Computed values

w-Al₀.₈₇₅Sc₀.₁₂₅N with a 180° domain wall on (112̄0), (11-20) armchair IDB, one 240-site random-alloy cell; LDA on r2SCAN+rVV10 geometries (remark: not checked against measurements); domain wall energy density 267 mJ/m²; average barrier to domain-wall displacement by one step with the wall constrained to stay planar 256 mJ/m²
polar orthorhombic Hf₀.₅Zr₀.₅O₂ (space group 29) with a cation-site Ge fraction of 6.25%, (001)-oriented film, ε = +1% (biaxial), one Hf₁₅Zr₁₅Ge₂O₆₄ special quasirandom structure, monodomain, x1 along the long cell axis, x3 along P referenced to fluorite; r2SCAN+rVV10; clamped-ion contribution to the piezoelectric constant e33 0.54 C m⁻²; e33 − e33^(0), with e33^(0) the clamped-ion term -2.60 C m⁻²; elastic constant C33 without internal-strain relaxation 436 GPa